Calculated properties

rhombohedral CrFrSe2 (11-20) [R3m, No. 160], 5.8-Å-thick slab; DFT (r2SCAN); mean distance to the nearest neighbour 2.762 Å; distance between the film's outermost nuclei 5.537 Å; shortest distance between two atoms 2.420 Å
monoclinic Se3V2 (010) [P21/m, No. 11], 8.2-Å-thick slab; DFT (PBEsol); mean distance to the nearest neighbour 2.359 Å; distance between the film's outermost nuclei 7.513 Å; shortest distance between two atoms 2.283 Å
hexagonal CoCu2Ni (11-20) [P-6m2, No. 187], 7.4-Å-thick slab; DFT (r2SCAN); mean distance to the nearest neighbour 2.392 Å; distance between the film's outermost nuclei 6.130 Å; shortest distance between two atoms 2.340 Å
hexagonal Co2Ga3Ti3 (10-10) [P-62m, No. 189], 22.8-Å-thick slab; DFT (r2SCAN); mean distance to the nearest neighbour 2.494 Å; distance between the film's outermost nuclei 21.71 Å; shortest distance between two atoms 2.335 Å
tetragonal GePt8 (100) [I4/mmm, No. 139], 8.3-Å-thick slab; DFT (r2SCAN); mean distance to the nearest neighbour 2.616 Å; distance between the film's outermost nuclei 7.476 Å; shortest distance between two atoms 2.459 Å
NbW8, thin (100)-oriented layer, approximately 10 Å thick, with Ta on the outermost W sites; DFT (PBEsol); mean distance to the nearest neighbour 2.693 Å; height between the outermost atoms 8.013 Å; distance from a replaced site to the nearest atom of the rest of the film 2.638 Å
LaYAg2 [Fm-3m], (110) surface, 5.2 Å film; DFT (r2SCAN); mean distance to the nearest neighbour 2.967 Å; distance between the film's outermost nuclei 3.182 Å; shortest distance between two atoms 2.930 Å
Sc2Si3 [Fdd2], (100) surface, 6.7 Å film; DFT (r2SCAN); mean distance to the nearest neighbour 2.539 Å; distance between the film's outermost nuclei 5.823 Å; shortest distance between two atoms 2.373 Å
monoclinic Au3GaInSb (100) [P21/m, No. 11], 7.7-Å-thick slab; DFT (r2SCAN); mean distance to the nearest neighbour 2.682 Å; distance between the film's outermost nuclei 6.787 Å; shortest distance between two atoms 2.607 Å
trigonal LaNi2ScSi2 (11-20) [P-3m1, No. 164], 8.2-Å-thick slab; DFT (r2SCAN); mean distance to the nearest neighbour 2.501 Å; distance between the film's outermost nuclei 6.309 Å; shortest distance between two atoms 2.293 Å
CdHgZnTe3 [P3m1], (11-20) surface, 4.5 Å film; DFT (r2SCAN); mean distance to the nearest neighbour 2.672 Å; distance between the film's outermost nuclei 2.967 Å; shortest distance between two atoms 2.572 Å
tetragonal CoFe5Ni4 (110) [P4/mmm, No. 123], 7.0-Å-thick slab; DFT (r2SCAN); mean distance to the nearest neighbour 2.448 Å; distance between the film's outermost nuclei 5.793 Å; shortest distance between two atoms 2.413 Å
Sc4TiIn5 [P4/mmm], (110) surface, 6.6 Å film; DFT (r2SCAN); mean distance to the nearest neighbour 3.076 Å; distance between the film's outermost nuclei 4.617 Å; shortest distance between two atoms 2.908 Å
alpha-Cl4Th (101), 11.5-Å-thick slab; hybrid DFT (HSE06); mean distance to the nearest neighbour 2.718 Å; distance between the film's outermost nuclei 12.04 Å; shortest distance between two atoms 2.538 Å
tetragonal N5NbY4 (110) [I4, No. 79], 5.3-Å-thick slab; DFT (r2SCAN); mean distance to the nearest neighbour 2.170 Å; distance between the film's outermost nuclei 4.049 Å; shortest distance between two atoms 2.026 Å
NiTaO4 [I41md], (110) surface, 4.6 Å film; hybrid DFT (HSE06); mean distance to the nearest neighbour 1.864 Å; distance between the film's outermost nuclei 4.261 Å; shortest distance between two atoms 1.849 Å
tetragonal La4Sc (101) [I4/mmm, No. 139], 10.7-Å-thick slab; DFT (r2SCAN); mean distance to the nearest neighbour 3.431 Å; distance between the film's outermost nuclei 9.902 Å; shortest distance between two atoms 3.249 Å
In2F3 [C2/m], (110) surface, 8.2 Å film; hybrid DFT (HSE06); mean distance to the nearest neighbour 2.187 Å; distance between the film's outermost nuclei 7.519 Å; shortest distance between two atoms 2.095 Å
YScSe2 [R3m], (11-20) surface, 3.8 Å film; DFT (r2SCAN); mean distance to the nearest neighbour 2.633 Å; distance between the film's outermost nuclei 2.458 Å; shortest distance between two atoms 2.586 Å
orthorhombic AgCs3F4 (100) [Immm, No. 71], 8.1-Å-thick slab; hybrid DFT (HSE06); mean distance to the nearest neighbour 2.525 Å; distance between the film's outermost nuclei 6.805 Å; shortest distance between two atoms 2.350 Å
cubic GaIrRuV (110) [F-43m, No. 216], 4.2-Å-thick slab; DFT (r2SCAN); mean distance to the nearest neighbour 2.412 Å; distance between the film's outermost nuclei 2.703 Å; shortest distance between two atoms 2.288 Å
tetragonal Mn4RhTa5 (110) [P4/mmm, No. 123], 8.5-Å-thick slab; DFT (r2SCAN); mean distance to the nearest neighbour 2.549 Å; distance between the film's outermost nuclei 6.642 Å; shortest distance between two atoms 2.412 Å
ilmenite-type GeMgO3 (10-11), 4.1-Å-thick slab; hybrid DFT (HSE06); mean distance to the nearest neighbour 1.885 Å; distance between the film's outermost nuclei 2.801 Å; shortest distance between two atoms 1.845 Å
In4AlP2Sb3 [C2], (100) surface, 4.9 Å film; DFT (r2SCAN); mean distance to the nearest neighbour 2.555 Å; distance between the film's outermost nuclei 2.974 Å; shortest distance between two atoms 2.320 Å
La3Si2C2 [I4/mmm], (100) surface, 3.8 Å film; DFT (r2SCAN); mean distance to the nearest neighbour 2.135 Å; distance between the film's outermost nuclei 2.945 Å; shortest distance between two atoms 1.777 Å
Ca9In4 [I4/m], (101) surface, 4.9 Å film; DFT (r2SCAN); mean distance to the nearest neighbour 3.248 Å; distance between the film's outermost nuclei 3.476 Å; shortest distance between two atoms 3.200 Å
PdSn [P63/mmc], (11-20) surface, 4.1 Å film; DFT (r2SCAN); mean distance to the nearest neighbour 2.681 Å; distance between the film's outermost nuclei 2.917 Å; shortest distance between two atoms 2.681 Å
orthorhombic BaS3Sn (001) [Pnma, No. 62], 14.5-Å-thick slab; hybrid DFT (HSE06); mean distance to the nearest neighbour 2.632 Å; distance between the film's outermost nuclei 13.33 Å; shortest distance between two atoms 2.407 Å
VIr8, (110) film, about 11 Å thick ({100} on the underlying cubic axes), with Co for the outermost Ir; DFT (PBEsol); mean distance to the nearest neighbour 2.500 Å; height between the outermost atoms 8.907 Å; distance from a replaced site to the nearest atom of the rest of the film 2.433 Å
Pt3Ag5 [P4/mmm], (110) surface, 4.0 Å film; DFT (r2SCAN); mean distance to the nearest neighbour 2.745 Å; distance between the film's outermost nuclei 2.049 Å; shortest distance between two atoms 2.660 Å
rhombohedral CRhV2 (11-20) [R3m, No. 160], 8.5-Å-thick slab; DFT (r2SCAN); mean distance to the nearest neighbour 2.111 Å; distance between the film's outermost nuclei 7.327 Å; shortest distance between two atoms 1.936 Å
tetragonal Al5Co4Ni (110) [P4/mmm, No. 123], 4.0-Å-thick slab; DFT (r2SCAN); mean distance to the nearest neighbour 2.441 Å; distance between the film's outermost nuclei 2.157 Å; shortest distance between two atoms 2.437 Å